{"formula": "GeO", "sg": "Pca2_1, #29", "xc": "r2SCAN+rVV10", "lattice parameter a [Å]": 5.054, "cell length b [Å]": 5.268, "cell parameter along the c axis [Å]": 4.740}